DFT results

[r²SCAN+rVV10//rev-vdW-DF2] reaction of adsorbed N₂H₄ with adsorbed F to give adsorbed NH₂NH and adsorbed HF on Ru(0001) pre-covered with 11.8 F atoms per nm², periodic surface cell of 1.02 square nanometres (remark: not checked against measurements; an adsorbed state may be short-lived): reaction energy relative to isolated adsorbed species, without coadsorbate interactions = -0.30 eV
[r²SCAN on r²SCAN+rVV10 geometries] HfSiO₄ in the amorphous state, reaction Si-O + NH3 → Si-NH2 + H-O of one molecule with one Si-O bond, for one 1.59 Å bond taken as typical, with O (linking 1 Si and 1 Hf at 157°) displaced from the attacked Si (4-fold coordinated by O) (remark: the same calculation in r2SCAN+rVV10 missed its lab check on reaction energies; a learned potential made the glass; other bonds change too; the search is unsure in glasses with a metal; the attacked bond doesn't fully break): ΔrE relative to the infinitely separated molecule and glass, negative if exoergic = 0.73 eV
[optB88-vdW//rev-vdW-DF2] the reaction Ir(cod)* → Ir(cyclo[CCH2CH2CHCHCH2CH2CH])* + H* on Ir(100), cod: 1,5-cyclooctadiene (remark: this method puts whole depositions too far uphill): reaction energy relative to isolated adsorbed species, without coadsorbate interactions = -0.04 eV
[rev-vdW-DF2//r²SCAN+rVV10] six-coordinated surface site of ScF₃(100), ligand transfer F* + SiCl2(CH3)2 → Cl* + SiFCl(CH3)2, which hands Cl to a top Sc atom (originally bonded to 6 F), in-plane supercell area: 1.62 nm2 (remark: not checked against measurements; other bonds change too): energy change of reaction, separated reactants to products after desorption = -0.22 eV, reaction energy to the adsorbed products, referenced to the separated reactants, excluding desorption = -1.04 eV, energy change on desorption of the gaseous product = 0.82 eV
[r²SCAN+rVV10] Si₂N₂O in the amorphous state, reaction Si-O + CH3OH → Si-OCH3 + H-O of one molecule with one Si-O bond, single typical site: bond length 1.64 Å, Si under attack with 1 O and 3 N neighbors, departing O with 2 Si neighbors and a bond angle of 128° (remark: this method missed its lab check on reaction energies; a learned potential made the glass; other bonds change too; the attacked bond doesn't fully break): ΔrE relative to the infinitely separated molecule and glass, negative if exoergic = 1.98 eV
[optB88-vdW//rev-vdW-DF2] reaction SiH₄* + Br* → SiH₃* + HBr* on Sc/Si-terminated ScSi(010) (axes c < a < b) (remark: not checked against measurements): reaction energy relative to isolated adsorbed species, without coadsorbate interactions = 2.39 eV
[optB88-vdW//rev-vdW-DF2] the reaction CH3CH2CH2C* → CH3CH2CHC* + H* on Al-terminated Ni2Al3(10-11) (remark: not checked against measurements): reaction energy relative to isolated adsorbed species, without coadsorbate interactions = 0.21 eV
[ωB97M-V//r²SCAN+rVV10] OH-covered a-Ta₂O₅ with 4.7 OH nm⁻², reaction O-H* + O-Zr(NMe2)3* → (O)2Zr(NMe2)2* + HNMe2 (later ligand exchange; following O-H* + Zr(NMe2)4 → O-Zr(NMe2)3* + HNMe2; the grafted Zr is bonded to two O and one OH of the surface), 1.27 nm² simulation cell (remark: not checked against measurements; one patch of a glass that a learned potential made; the proton has already passed before the step; the starting fragment isn't quite the equation's): E_rxn to fully separated products = 1.17 eV, pre-desorption reaction energy (to adsorbed products) = 0.50 eV, ΔE_des of the gaseous product = 0.66 eV
[rev-vdW-DF2//r²SCAN+rVV10] fluorinated α-phase Al₂O₃(0001) with 15.3 F per square nanometre, ligand transfer F* + SiFCl3 → Cl* + SiF2Cl2, which hands Cl to a top Al atom (originally bonded to 3 O and 3 F), in-plane supercell area: 1.37 nm2 (remark: not checked against measurements; a surface atom is also pulled from its site; the product has a lower form): energy change of reaction, separated reactants to products after desorption = 2.42 eV, energy change on desorption of the gaseous product = 0.65 eV
[RPBE//rev-vdW-DF2] H₂O* + O* → 2 OH* step on the (111) surface of Rh, precovered with 11.9 O per nm², periodic surface cell of 1.01 square nanometres (remark: not checked against measurements): reaction energy relative to isolated adsorbed species, without coadsorbate interactions = 0.80 eV
[RPBE//rev-vdW-DF2] CH₂CHCC* dissociation to CHCHCC* + H* on the RuAl(110) surface exposing both Al and Ru (remark: not checked against measurements): reaction energy relative to isolated adsorbed species, without coadsorbate interactions = -0.29 eV
[optB88-vdW//rev-vdW-DF2] the reaction Co(CH2CHCH2)(CO)3* → Co(CH2CHCH2)(CO)2* + CO* on Co/Si-terminated CoSi2(110) (remark: this method puts whole depositions too far uphill; an adsorbed state has a lower form, perhaps behind a barrier): reaction energy relative to isolated adsorbed species, without coadsorbate interactions = -2.52 eV
[rev-vdW-DF2 on r²SCAN+rVV10 geometries] amorphous GeSe2, reaction Se-Se + H2S → Se-SH + H-Se of one molecule with one Se-Se bond, mean over 3 typical bonds (remark: the same calculation in r2SCAN+rVV10 missed its lab check on reaction energies; a learned potential made the glass; many such bonds gave no path): ΔrE relative to the infinitely separated molecule and glass, negative if exoergic = 0.18 eV
[r²SCAN+rVV10] organosilicate glass (SiCOH) with CH3/Si = 1 (Si₂₂C₂₂O₃₃H₆₆ model), reaction Si-O + CH3OH → Si-OCH3 + H-O of one molecule with one Si-O bond, scissile bond of 1.63 Å chosen to give a low-energy transition structure, attacked Si center bearing 3 O and 1 C, departing O 2-fold coordinated by Si with a bond angle of 132° (remark: this method missed its lab check on reaction energies; the glass is a bond-switching model): ΔrE relative to the infinitely separated molecule and glass, negative if exoergic = 0.03 eV
[RPBE//rev-vdW-DF2] the reaction COH* → OH* + C* on Si-terminated ZrSi2(021) (axes c < a < b) (remark: not checked against measurements): reaction energy relative to isolated adsorbed species, without coadsorbate interactions = -1.83 eV
[r²SCAN+rVV10//rev-vdW-DF2] reaction Al(N(CH3)2)* + H* → Al* + HN(CH3)2* on Al/Cu-terminated η2-CuAl(001) (axes b < c < a) (remark: this method puts whole depositions too far uphill): reaction energy relative to isolated adsorbed species, without coadsorbate interactions = 0.29 eV